According to r²SCAN on r²SCAN+rVV10 geometries, a surface Hf atom (bonded to 6 O, and to O of the adsorbate; 1.6 Å below the adsorbate-free surface's top heavy atom) beside the adsorbed product of the step O-H* + O-Hf(OH)3* → (O)2Hf(OH)2* + H2O (earlier: HfCl4 binds at O-H and loses Cl as HCl, then H2O replaces the grafted group's Cl with OH, releasing HCl (three times)) on hydroxylated m-HfO2(-111) with terminal and bridging OH coverages of 2.3 and 2.3 nm⁻² (0.76 nm⁻² coverage) (remark: the product may have lower forms) has a Bader charge of Hf (ground state) of 2.65 e and a Bader charge of Hf (with the core hole, counting its charge) of 2.79 e.